DFT results

Q: What does DFT-LDA give for a (001)-oriented film of VO2 (~7 Å thick, outermost V replaced by Ti)?
A: The electron work function is 4.25 eV.

Task: estimate the GGA-PBEsol result for W3Ag2 (010) (Fmmm, #69) (slab thickness = 6.7 Å).
Answer: electron work function 4.79 eV

Task: estimate the GGA-PBEsol result for ε-Au3In (100) (slab thickness = 7.1 Å).
Answer: electron work function 4.88 eV

Task: estimate the r²SCAN result for AuCu3Sn4 (010) (C2/m, #12) (slab thickness = 10.5 Å).
Answer: electron work function 4.42 eV

Task: estimate the GGA-PBE result for HfCoNiSi2 (100) (I-4m2, #119) (slab thickness = 3.7 Å).
Answer: electron work function 4.18 eV

Q: What does r²SCAN give for CoPtAl2 (110) (P4/mmm, #123) (slab thickness = 4.2 Å) (remark: doubtful)?
A: The electron work function is 4.97 eV.

Task: estimate the GGA-PBE result for Bi substituting for Se in a sheet of In3AlGa2S3Se3 (1 in 9).
Answer: electron work function 4.84 eV

Task: estimate the r²SCAN result for PtPdSi2 (100) (Pmn21, #31) (slab thickness = 3.6 Å).
Answer: electron work function 5.07 eV

Q: What does r²SCAN give for RuNiAl6 (11-20) (P-6m2, #187) (slab thickness = 6.3 Å)?
A: The electron work function is 4.53 eV.

Task: estimate the GGA-PBE result for the (110) surface of HfTaSi (Fmmm) (8.9 Å film).
Answer: electron work function 3.80 eV

Q: What does rev-vdW-DF2 give for BaScGa8 (010) (C2/m, #12) (slab thickness = 4.6 Å)?
A: The electron work function is 4.02 eV.

Task: estimate the PBE+D4 result for B2 LaZn (110) (slab thickness = 13.3 Å).
Answer: electron work function 3.03 eV